Ba-Sr-Ag-Sn compound BaSrAgSn in #216 by DFT-r2SCAN => intraband plasma frequency 3.39 eV, rms Fermi velocity ⟨v_F²⟩^(1/2) 4.34 ×10⁵ m/s, product of resistivity and mean free path 23.4 ×10⁻¹⁶ Ω m²